DFT results

Crystal; Method; Remark; Result; experiment
α-Sm; SCAN; 4f moments left out; net magnetization 0.0 μB per atom; -
NaCl-type CTh; vdW-DF-cx; -; lattice parameter along the a axis 5.312 angstrom; a = 5.344 Å